r2SCAN+rVV10 predicts that the reaction SiCl2* → SiCl* + Cl* (decomposition of an adsorbed fragment; the group's Cl moves to a surface Ge atom that is bonded to its site) bridging neighbouring atoms of two dimers in one row (Ge and Ge) on otherwise clean Ge(001)-2×1 (2.56 nm² cell) has a Cl-Ge distance at the transition state (a bond that the reaction forms) of 2.33 Å, a Si-Cl distance at the transition state (a bond that the reaction breaks) of 2.84 Å and a lower bound on the transition state's imaginary frequency of 102 cm-1.